Computed values

| formula | symmetry | case | method | remark | result |
|---|---|---|---|---|---|
| gas-phase reaction Hf(CF3)Cl3 → HfCl3 + CF3 | - | - | CCSD(T)//PBE0-D3(BJ) | not checked against measurements | bond dissociation enthalpy, ΔH_298 297.4 kJ/mol |
| ZrO2 (polar orthorhombic, No. 29) doped with Y and Ta on 12.5% and 12.5% of the cation sites respectively | - | stress-free, one quasi-random Zr24Y4Ta4O64 cell | r2SCAN+rVV10 | - | ECN(O) 3.3; average bond length of O 2.137 angstrom |
| the reaction cyclo[CH(SiI2)CHCHCHCH]* → cyclo[CH(SiI)CHCHCHCH]* + I* on Si-terminated CoSi2(111) | - | - | rev-vdW-DF2 | this method missed its lab check; the saddle has no imaginary mode on a rigid slab | reaction barrier measured from the adsorbed reactant 0.06 eV |
| a-In–Ga–Zn–O with cation ratio In:Ga:Zn = 5:1:3 | - | Zn atom (bonded to 4 O; 3.58 Å from the defect) at an O vacancy holding one H (charge -1; as H on metal; the missing O was bonded to 2 In, 1 Ga and 1 Zn; nearest metals Ga at 2.0 Å, In at 2.2 Å, In at 2.2 Å, Zn at 2.3 Å and In at 3.4 Å) | HSE06 on r2SCAN geometries | such values missed their lab check; a learned potential made the glass; it may ionize in a larger cell; metals trap two of the electrons, and in HSE06 such forms are almost never as stable as charge +1 | electric quadrupole interaction constant C_Q(⁶⁷Zn) 29.0 MHz |
| one Ag atom on free-standing graphene with a divacancy | - | at its deepest site | r2SCAN+rVV10 | - | vertical distance from the sheet midplane 0.34 angstrom; Ag Bader charge 0.67 e; closest Ag–C distance 1.98 angstrom |
| SiO2 (amorphous, 4.1 surface F per nm²) | - | C atom (in C4H12HfO4; bonded to 3 H and O; C-O 1.45 Å) of reacted Hf(OMe)4 (split into C3H9HfO3 (on O) and CH3O (on Si)), coverage 0.69 per nm² | HSE06 ΔSCF on r2SCAN+rVV10 geometries | not checked against measurements; one small patch, and a learned potential made the glass; the surface is metastable, as it has a lower form; other products may be lower | C 1s core-electron binding energy shift (ΔCEBE) from C bonded to 3 H and O in an isolated Hf(OMe)4 molecule 0.27 eV |
| C2H2 adsorbed on Si(100)-(2×1), with one OH and one H on each dimer, and every OH on the same side of the row | - | coverage 0.85 per nm², intact | rev-vdW-DF2//r2SCAN+rVV10 | not checked against measurements; at best metastable, as a reacted form is lower in r2SCAN+rVV10 | adsorption energy (negative if bound) -0.33 eV |
| amorphous In-Zn oxide (In:Zn = 1:1) | - | O atom (bonded to 2 In and 2 Zn at 1.96 to 2.37 Å), defect-free, quenched sample 2 | LAK on r2SCAN geometries | such values missed their lab check; a learned potential made the glass | C_Q(¹⁷O) 2.40 MHz |
| initially bare bixbyite In2O3(111), after adsorbing 1.7 HBr per nm² | - | 1.78 nm² cell | r2SCAN+rVV10 | from a provisional projection | ⟨ICOHP⟩ of intact O–In back bonds, before modification, surface O sites taking up 1 added H -4.13 eV; mean ICOHP of the intact O–In back bonds after modification, for surface O bonded to 1 added H -2.56 eV |
| a free-standing (110) film of 8 cation layers cut from cubic (fluorite, Fm-3m) CeO2 | - | with 4 H2O taken up on each face per 42 Å² cell | r2SCAN+rVV10 | this method missed its lab check | γ_surf (mean of both faces, relative to the crystal and free H2O at 0 K) -0.24 J/m2; [E(slab + n H2O) − E(bare slab) − n E(H2O)]/n -1.086 eV |
| a-Al2O3 | - | reaction Al-O + H2 → Al-H + H-O of one molecule with one Al-O bond, at one 1.83 Å bond picked for a low transition state and for a low product, with the attacked Al bonded to 5 O, and the leaving O to 3 Al at angles of 118° and 148° to the bond | PBE0-D3(BJ) on r2SCAN+rVV10 geometries | barely checked against measurements; a learned potential made the glass; other bonds change too; probably about 0.2 eV too low, to judge by coupled cluster on molecules; the search is unsure in glasses with a metal | activation barrier ΔE‡ referenced to the molecule's most stable precursor state at the bond 0.30 eV |
| orthorhombic Si2N2O (disilicon dinitride oxide) | Cmc21 | Vac(O) defect, charge +1, spin 1/2, about Cs symmetry, nucleus: O with 2 Si at 1.62 to 1.63 Å, 4.13 Å from the atom with the most spin, mean of 2 alike | r2SCAN on HSE06 geometries | this charge is never the stable one | ¹⁷O CQ -5.22 MHz; Voronoi spin population of the atom 0.004 electrons |
| bare Ru(0001) | - | (1,3-cyclohexadiene)(p-cymene)ruthenium adsorbed on a full inhibitor layer of aniline (bound by aniline → C6H6N* + ½ H2; 1.9 per nm²), less one molecule per cell,, 1.57 nm² cell | r2SCAN+rVV10 | not checked against measurements; crowded by its periodic images | E_ads of the molecule (negative = bound) -2.71 eV |
| orthorhombic ZrO2 (zirconium dioxide) | Pca21 | Mg(i) defect | DD-RSH-CAM | the carriers may be the host's own; a lower state may be missing; a further charge may be stable; this method missed its lab check | most positive stable charge state 2 e; lowest stable charge state 0.00 e |
| bare Cu(111) surface | - | butanethiol adsorbed, 0.88 nm² cell | r2SCAN+rVV10 | - | adsorption-induced dipole moment per cell, positive if its positive end points away from the surface 0.55 e Å; adsorbate-induced work function shift -1.12 eV; adsorption-energy ZPE correction 0.00 eV; harmonic adsorption entropy at 250 °C and 1 bar -175 J/(mol K) |
| CH3CC* → CH2CC* + H* on the Al-terminated RuAl(100) surface | - | - | harmonic transition-state theory on rev-vdW-DF2 | this method missed its lab check on barriers | decadic logarithm of the forward rate coefficient in s⁻¹ at 200 °C -2.8; decadic logarithm of the forward rate coefficient in s⁻¹ at 300 °C -0.2; decadic logarithm of the forward rate coefficient in s⁻¹ at 400 °C 1.6; base-10 logarithm of the per-site reverse rate constant in s⁻¹ at 300 °C and unit coverages 2.0 |
| hafnium-alloyed rutile TiO2 containing 1 Hf in place of Ti per 8 formula units | - | (001) film at +2% biaxial strain, space group P1 | GGA-PBEsol | not checked against measurements | lowest zone-center optical phonon frequency of the 24-atom cell without LO-TO splitting 32 cm⁻¹; highest Γ-point optical phonon frequency (24-atom cell, without LO-TO splitting) 779 cm⁻¹ |
| Al2SiO5 on GaN(0001) | - | N atom (bonded to 4 Ga at 1.93 to 1.95 Å; 1.6 Å into the GaN from the interface at the Ga face (0001) of GaN) in a stack | HSE06 ΔSCF | atoms' shifts narrowly missed their lab check; one small model of the interface | N 1s CLS vs. mean BE inside GaN 0.12 eV |
| InAs (indium arsenide) | - | Fe(In) defect, neutral, 5 unpaired electrons, 1e20 defects/cm³ | PBEsol (partly with r2SCAN force constants) + T-matrix and Boltzmann transport | the same calculation in r2SCAN missed its lab check; leaves out scattering by the defect's spin or reorientation; the host's gap nearly or wholly closes in this functional | phonon thermal conductivity at 300 K with mean free paths limited to 20 nm by boundary scattering 2.71 W/(m·K); phonon thermal conductivity at 300 K with mean free paths limited to 100 nm by boundary scattering 5.40 W/(m·K); phonon thermal conductivity at 300 K with mean free paths limited to 1000 nm by boundary scattering 10.2 W/(m·K) |
| C at the symmetric Σ9 (114)[1-10] tilt GB in W (bcc) | - | 1.17 solute atoms per nm² | GGA-PBEsol | the same calculation in r2SCAN missed its lab check | most negative segregation energy among the sites, from the most stable site in bulk W (negative = attractive) -3.19 eV |
| amorphous InGaZnO4 | - | Zn atom (bonded to 4 O; 2.96 Å from the defect) at an O vacancy holding one H (charge -1; as H on metal; the missing O was bonded to 1 Ga and 2 Zn; nearest metals Ga at 1.8 Å, Zn at 2.1 Å, In at 2.5 Å, Zn at 3.0 Å and Zn at 3.4 Å) | LAK on r2SCAN geometries | such values missed their lab check; a learned potential made the glass; metals trap two of the electrons, and in HSE06 such forms are almost never as stable as charge +1; includes a lasting rearrangement of the glass | electric quadrupole interaction constant C_Q(⁶⁷Zn) 32.3 MHz |
| 0.5 ML O(3-fold hollow)/Mo(110)-(2×1) | - | surface Mo atom (bonded to O and 10 Mo, and to S of the adsorbate; 1.0 Å below the adsorbate-free surface's top heavy atom) beside intact adsorbed BuSH, coverage 0.89 per nm² | PBEsol ΔSCF on r2SCAN+rVV10 geometries | its lab check passed, but had no case like this; at best metastable, as a reacted form is lower | binding energy of the Mo 3d5/2 photoemission line (zero at the Fermi level, calibrated using one measured line) 228.04 eV; Mo 3d5/2 binding energy shift relative to the substrate peak 0.15 eV |
| a-In–Ga–Zn–O with cation ratio In:Ga:Zn = 5:1:6 | - | O atom (bonded to 1 In and 3 Zn; 2.79 Å from the defect) at an O vacancy holding two H (charge 0; as two H on metals; the missing O was bonded to 1 In, 1 Ga and 1 Zn; nearest metals Zn at 1.9 Å, Ga at 1.9 Å, In at 2.3 Å, Zn at 3.4 Å and Zn at 3.5 Å) | LAK on r2SCAN geometries | such values missed their lab check; a learned potential made the glass | C_Q(¹⁷O) 1.87 MHz |
| amorphous Ga-Zn oxide (Ga:Zn = 1:5) | - | Zn atom (bonded to 4 O; 3.12 Å from the defect) at interstitial H (charge +1; as a hydroxyl; nearest metals Zn at 2.4 Å, Zn at 2.6 Å, Zn at 2.6 Å, Zn at 3.0 Å and Ga at 3.0 Å) | LAK on r2SCAN geometries | such values missed their lab check; a learned potential made the glass | electric quadrupole interaction constant C_Q(⁶⁷Zn) 22.3 MHz |
| tetragonal-phase (P4mm) KNbO3(001) with MoO2-terminated SrMoO3(001) top and bottom contacts shorted together | - | 17 cation planes thick, ending in KO, cubic perovskite SrMoO3 strained to fit the film, abrupt single-domain model | spin-polarized r2SCAN+rVV10 on geometries relaxed without spin | the same calculation in HSE06 missed its lab check; sensitive to the k-mesh; carriers spilled into the film in r2SCAN+rVV10, so barriers and fields reflect a pinned band edge, not the interface | n-type Schottky barrier with polarisation pointing away from the interface 0.06 eV; n-type Schottky barrier with polarisation pointing towards the interface -0.46 eV; hole injection barrier at the electrode from which the polarization points away 1.92 eV; Schottky barrier for holes ΦBp (P toward the contact) 2.43 eV |
| bare NiSi(010), in the setting Pnma, whose b is the shortest axis | - | C atom (bonded to F, and to 2 Si and Ni of the surface) of intact adsorbed CF, coverage 0.89 per nm² | r2SCAN ΔSCF on r2SCAN+rVV10 geometries | not checked against measurements; the thin slab distorts; the surface is metastable, as it has a lower form; a bond of the surface opens | XPS chemical shift of C 1s vs. C bonded to 4 H in CH4(g) (adsorbate-free surface work function added) -1.89 eV; initial-state C 1s binding energy shift (vs. C bound to 4 H in gaseous CH4, work function of the adsorbate-free surface added) 3.14 eV; C 1s binding-energy shift due to final-state effects, relative to carbon bonded to 4 hydrogen atoms in gaseous CH4, after adding the work function of the surface without adsorbates -5.03 eV |
| Br-covered NiAl(110) at a coverage of 8.7 Br atoms/nm², starting from the clean surface | - | reaction Br(g) → Br(surface), 0.92 nm² cell | rev-vdW-DF2//r2SCAN+rVV10 | r2SCAN+rVV10 missed its lab check | ΔEr averaged over coverage from 0 to this value -2.92 eV |
| tetragonal Cu1 Hf2 Sb3 | P-4m2 | r2SCAN structure | HSE06 + Boltzmann transport with a constant relaxation time | the same calculation in r2SCAN missed its lab check on Hall coefficients for a constant mean free path; a component's sign depends on the scattering that is assumed; so anisotropic that a polycrystal's value can lie far from the mean | ordinary low-field Hall coefficient RH for B ∥ a at 295 K (negative for electrons) 4.13 ×10⁻¹⁰ m³/C; normal Hall coefficient at 295 K in a weak magnetic field parallel to c (negative for n-type conduction) 2.44 ×10⁻¹⁰ m³/C; directional mean of the ordinary Hall coefficient for ωcτ ≪ 1 at 295 K (RH < 0 for electrons) 3.56 ×10⁻¹⁰ m³/C |
| gaseous Mo(SiHCl2)Cl4 | - | - | ωB97M-V//ωB97X-D3(BJ) | - | lowest-energy spin multiplicity 2 |
| short-circuited W(110)/Pca2_1-Hf0.5Zr0.5O2(001)/W(110) heterostructure | - | 8 cation planes thick, ordered alloy, bcc W strained to fit the film, abrupt single-domain model, polarization counted from cubic fluorite, with 1/2 H added for each outermost cation at its top interface | RPBE on r2SCAN+rVV10 geometries | not checked against measurements; such voltages were far off in lab checks, mostly with the wrong sign | (φn^top − φn^bottom)/e at zero displacement field 0.04 V |
| gas-phase dissociative electron attachment e⁻ + GeHMe3 → GeMe3 + H⁻ | - | - | CCSD(T)//ωB97X-D3(BJ) | not checked against measurements | thermodynamic threshold energy at 0 K 2.95 eV |
| Si–C bond hydrolysis of the low-k SiCOH model cluster SiF3-CH3 in liquid water | - | 1 further explicit water, in pure water, associative path | LC-ωPBE-D3(BJ)/SMD//B3LYP-D4 | this method missed its lab check; the change with temperature is unreliable; a lower path may exist | log10(k_Eyring/s⁻¹) per bond at 80 °C in pure water -15.0; log10(k_Eyring/s⁻¹) per bond at 160 °C in pure water -11.3 |